[r²SCAN on HSE06 geometries] beta-silicon nitride, oxygen–germanium defect pair (O(i)–Ge(Si)), charge -1, spin 1/2, about C1 symmetry, nucleus: N with 3 Si at 1.73 to 1.75 Å, 4.88 Å from the atom with the most spin (remark: this charge is never the stable one): ¹⁴N NQCC = -2.42 MHz, atomic spin population (Voronoi partitioning) = 0.009 electrons
[r²SCAN on HSE06 geometries] wurtzite gallium nitride, interstitial hydrogen atom (H(i)), charge 0, spin 1/2, about C3v symmetry, nucleus: N with 4 Ga at 1.94 to 1.95 Å, 5.18 Å from the atom with the most spin, mean of 3 alike (remark: this charge is never the stable one): ¹⁴N NQCC = 0.06 MHz, atomic spin population (Voronoi partitioning) = 0.007 electrons
[r²SCAN on HSE06 geometries] wurtzite aluminum nitride in P63mc, hexagonal, aluminum on the nitrogen site (Al(N)), charge +3, spin 1/2, about C1 symmetry, nucleus: N with 4 Al at 1.83 to 1.93 Å, 2.82 Å from the atom with the most spin (remark: this charge is never the stable one): ¹⁴N NQCC = -0.30 MHz, atomic spin population (Voronoi partitioning) = 0.060 electrons
[r²SCAN on HSE06 geometries] sinoite (disilicon dinitride oxide), vacancy–aluminum defect pair (V(O)–Al(Si)), charge 0, spin 1/2, about C1 symmetry, nucleus: N with 2 Si at 1.69 to 1.70 Å and 1 Al at 1.80 Å, 3.88 Å from the atom with the most spin (remark: this charge is never the stable one): ¹⁴N NQCC = -1.68 MHz, atomic spin population (Voronoi partitioning) = 0.029 electrons